Computed values

| Formula | Space group | System | Theory | Remark | Result |
|---|---|---|---|---|---|
| MeCp-precovered Rh(111) (1.9 ligands/nm²) with adsorbed N2O | - | 1.57 nm² of surface per periodic cell | r²SCAN+rVV10//rev-vdW-DF2 | the same calculation in rev-vdW-DF2 missed its lab check on clean surfaces; the slab's lower magnetic state isn't used; the clean surface's cell may differ in width | change in adsorption energy from the clean surface (positive if weaker) -0.22 eV |
| rutile (TiO2) | - | O-site vacancy, charge 0, spin 1, about C1 symmetry, nucleus: O with 3 Ti at 1.87 to 2.00 Å, 9.32 Å from the atom with the most spin | PBEsol on HSE06 geometries | - | isotropic ¹⁷O hyperfine coupling a 2.44 MHz; axial ¹⁷O hyperfine coupling b (A∥ = a + 2b) -1.13 MHz; net spin on the atom (in its Voronoi cell) 0.013 electrons |
| gaseous MoO(OH)2 | - | name: dihydroxooxomolybdenum | binary-encounter-Bethe (BEB) theory on G0W0 levels//ωB97X-D3(BJ) | not checked against measurements; a ground state's spin is unsure | electron-impact ionization rate coefficient (Maxwellian electrons, kT = 2 eV) 2.8e-16 m³/s; electron-impact ionization rate coefficient (Maxwellian electrons, kT = 3 eV) 2.2e-15 m³/s; electron-impact ionization rate coefficient (Maxwellian electrons, kT = 5 eV) 1.4e-14 m³/s; electron-impact ionization rate coefficient (Maxwellian electrons, kT = 10 eV) 7.1e-14 m³/s |
| Ti5Si3 | P6_3/mcm, hexagonal | added Ti atom, kick-out configuration on an Si site | r²SCAN + dilute-defect thermodynamics | not checked against measurements | effective formation energy at low temperature (stoichiometric crystal) 2.78 eV |
| the transition state of the gas-phase abstraction Cu(hfac)(vtms) + CH3 → Cu(Si(CH2)(CH3)2(CHCH2))(hfac) + CH4 | - | doublet path; hfac: hexafluoroacetylacetonate, vtms: vinyltrimethylsilane, SiC5H12 | ωB97X-D3(BJ) | - | C-H distance (breaking bond) 1.33 Å; C-H Mayer bond order (breaking bond) 0.51; C-H distance (forming bond) 1.37 Å; C-H Mayer bond order (forming bond) 0.53 |
| a regular Si-O bond near the interface of orthorhombic Hf0.5Zr0.5O2(100) on amorphous SiO2 | - | 0.6 Å into the amorphous SiO2 from interface 1, total charge 0, reaction: among the atoms of Si-O + NH3, a step that breaks Hf-O, Hf-O and N-H and forms Hf-O and O-H | r²SCAN+rVV10 | one path at one site in one model; a more direct path may be much lower; not checked against measurements | energy of the transition state relative to the neutral site alone and NH3 in the gas 0.91 eV |
| surface-bound AlF on the (100) facet of iridium | - | 1.19 nm² of surface per periodic cell | harmonic free energies on RPBE//rev-vdW-DF2 | not checked against measurements; rough, and ignores reactions | equilibrium coverage (400 °C, under 10 Pa of AlF) 11.8 per nm² |
| bare monoclinic HfO2(001) | - | etch step *HfBr2 + HBr(g) → *HfBr2-Br + H (on 1 O), where Br is shared with Hf (HBr splitting its H-Br bond; once the site has reacted with 2 HBr), 1.06 nm² cell | r²SCAN+rVV10 | the surface is metastable, as it has a lower form | zero-point correction to the activation barrier (from the adsorbed state) -0.03 eV; zero-point correction to the transition-state energy (relative to the separated reactants) 0.01 eV; zero-point correction to the adsorption energy before reaction 0.04 eV |
| lone Pd ad-atom directly on GaAs(110), with no layer in between | - | - | transition-state theory on rev-vdW-DF2 with r²SCAN+rVV10's prefactor | the same calculation in r2SCAN+rVV10 missed its lab check on barriers; it lies within the top layers, so is no ordinary adatom | rate per path of hopping in the easiest direction (25 °C) 31000 s⁻¹; rate per path of hopping in the easiest direction (100 °C) 1.1e+06 s⁻¹; rate per path of hopping in the easiest direction (250 °C) 6.7e+07 s⁻¹; rate per path of hopping in the easiest direction (400 °C) 6.4e+08 s⁻¹ |
| the first intermediate in the aqueous oxidation of the In-N bond of InCl2(H2O)-NH2 (a cluster model of InN) by Br2 | - | 3 further explicit waters, etchant at 1 mol/L, multistep oxidation; at this point: with the bond whole and no new group other than water on the metal | B3LYP-D4/C-PCM | - | In-N distance (bond to the leaving group) 2.262 Å |
| corundum (Al2O3) | - | substitutional F impurity at the O site neighboring an O-site vacancy, spin magnetic moments of 1 and 0 μB in charge states +2 and +1, respectively | HSE06 | the pair isn't bound at some charges; such barriers missed their lab check, and real ones can be far lower | classical capture barrier from the configuration-coordinate curves (electron capture at charge +2) 1.66 eV; Marcus capture barrier (electron capture at charge +2) 1.21 eV; classical capture barrier from the configuration-coordinate curves (hole capture at charge +1) 0.58 eV; Marcus capture barrier (hole capture at charge +1) 0.58 eV |
| bare θ-TaN(0001), ending in Ta | - | C atom (in CH3; bonded to 3 H, and to 3 Ta of the surface) of reacted SiMe3Cl (split into C2H6Si (on Ta), CH3 (on Ta) and Cl (on Ta)), adsorbed at a surface density of 1.12 × 10¹⁴ per cm² | r²SCAN ΔSCF on r²SCAN+rVV10 geometries | its lab check passed, but had no case like this; the surface is metastable, as it has a lower form; other products may be lower | core-level C 1s binding energy (from the Fermi level, calibrated to one measured line) 284.35 eV |